Computed values

compound, case, method, remark, "highest energy on the proposed pathway, relative to the vapor-phase reactant [eV]"
O3* dissociation to O2* + O* on C2H5/Ru(0001) with 2.9 C2H5 species/nm², 1.02 nm² cell, optB88-vdW//rev-vdW-DF2, "the same calculation in rev-vdW-DF2 missed its lab check on clean surfaces' barriers; the layer rearranges into a higher form than its reference, and a lower one may exist; the search may have missed a lower arrangement of the layer; no saddle, as the path falls straight to the products; a reactant or product has no intact minimum", -3.42
"loss of CH3 from surface-bound AlMe2Cp, with both fragments left adsorbed, on Al/Ru-terminated RuAl(110)", -, r2SCAN+rVV10//rev-vdW-DF2, the same calculation in rev-vdW-DF2 missed its lab check; no saddle was found on the path; the slab's lower magnetic state isn't used, -3.34
elementary step AlI3* → AlI2* + I* on the Al/Ni-terminated NiAl(110) surface precovered by 3.0 Me-amd nm⁻², "1.64 nm² cell, Me-amd: N,N'-dimethylacetamidinate", optB88-vdW//rev-vdW-DF2, "the same calculation in rev-vdW-DF2 missed its lab check on clean surfaces' barriers; any barrier to entering the layer is left out; no saddle, as the path falls straight to the products", -0.34
reaction Pt(CH3)2(CO)2* → Pt(CH3)2(CO)* + CO* on Si-terminated PtSi(011) (axes b < a < c) precovered with 5.7 I per nm², 1.58 nm² cell, optB88-vdW//rev-vdW-DF2, "the same calculation in rev-vdW-DF2 missed its lab check on clean surfaces' barriers; the barrier may be too high, as the path starts above the reactants' lowest state; no saddle was found on the path", 0.35
dissociation of adsorbed Al(CH3)2Cl into adsorbed Al(CH3)2 and Cl on Al/Sc-terminated Al3Sc(111) at a preadsorbed Sc coverage of 10.3 nm⁻², 1.16 nm² cell, RPBE//rev-vdW-DF2, no saddle was found on the path, -2.24
reaction Ti(CH3)2Cp2* → Ti(CH3)Cp2* + CH3* on Si-terminated C54-TiSi2(111) precovered with 8.8 Cl per nm², 1.82 nm² cell, rev-vdW-DF2, "this method missed its lab check on clean surfaces' barriers; the barrier may be far too high, as the path may not begin at the reactant's lowest pose; the surface itself rearranges; counts from the reactant's rearranged layer; the top may be too high, as its layer is in a higher form than the reactant's; may include a further rebuilding of the surface; any barrier to entering the layer is left out; no saddle, and the path may rise further", -0.18
"transfer of one hydrogen atom from SiHCl3* to the surface, leaving SiCl3*, on Ni/Si-terminated NiSi(111) at an initial coverage of 7.8 Ni* per nm²", 1.16 nm² cell, optB88-vdW//rev-vdW-DF2, "the same calculation in rev-vdW-DF2 missed its lab check on clean surfaces' barriers; no saddle, as the path falls straight to the products", -1.43
cleavage of Si2Cl6* into SiCl2SiCl3* + Cl* on a NbSi2(10-12) slab terminated by Si and pre-covered by 6.5 CH3 per nm², 1.53 nm² cell, rev-vdW-DF2, "this method missed its lab check on clean surfaces' barriers; the surface itself rearranges; the layer rearranges into a higher form than its reference, and a lower one may exist; may include a further rebuilding of the surface; any barrier to entering the layer is left out; no saddle, and the path may rise further", 1.17